DFT results

Formula, Symmetry, Method, Result
Cs2IrOCl5, #63, r²SCAN+rVV10, field gradient Vzz (Ir) 1.51 ×10²¹ V/m²; field gradient's asymmetry (Ir) 0.47; quadrupole coupling size (Ir) 29.8 MHz; highest NQR line (Ir) 15.4 MHz; field gradient Vzz (O) 1.03 ×10²¹ V/m²; field gradient's asymmetry (O) 0.39
intermetallic Nb2NiAu, #123, DFT (r2SCAN), field gradient Vzz (Au) -14.6 ×10²¹ V/m²; field gradient's asymmetry (Au) 0.00; quadrupole coupling size (Au) 193 MHz; highest NQR line (Au) 96.4 MHz
Fe2NiPt3, P4/mmm, DFT (r2SCAN), field gradient Vzz (Ni) 0.38 ×10²¹ V/m²; quadrupole coupling size (Ni) 1.48 MHz; highest NQR line (Ni) 0.738 MHz
intermetallic Sr8Cu2Au, #12, DFT (r2SCAN), field gradient Vzz (Au) -1.82 ×10²¹ V/m²; field gradient's asymmetry (Au) 0.86; quadrupole coupling size (Au) 24.0 MHz; highest NQR line (Au) 13.4 MHz
palladium platinum antimonide Pd2PtSb4, #12, DFT (r2SCAN), field gradient Vzz (Pt) -3.71 ×10²¹ V/m²; field gradient's asymmetry (Pt) 0.82
intermetallic Ti2MnPt, #123, DFT (r2SCAN), field gradient Vzz (Pt) -19.9 ×10²¹ V/m²; field gradient's asymmetry (Pt) 0.00
La2PtAl6, P-3m1, DFT (r2SCAN), field gradient Vzz (Pt) -3.45 ×10²¹ V/m²; field gradient's asymmetry (Pt) 0.00
intermetallic WMnPt2, #123, DFT (r2SCAN), field gradient Vzz (W) 4.05 ×10²¹ V/m²